Calculated properties

When Cu2ZnCdGa2S6 (P1) (+1.2% biaxial strain in the (001) plane) is calculated with HSE06, the average electron effective mass is 0.18 m_0.
When monoclinic C₁₀H₉BrClNO₂ (#4) (external pressure of 2 GPa) is calculated with HSE06+D3, the average electron effective mass is 2.67 m_0.
We ran GFN1-xTB (tight binding) on orthorhombic ordered Cu₂Cd₀.₅Hg₀.₅I₄ (#38) and found that its average electron effective mass is 0.31 m_0.
When orthorhombic hafnium germanate (HfGeO₄) (#65) is calculated with WC, the average electron effective mass is 0.31 m_0.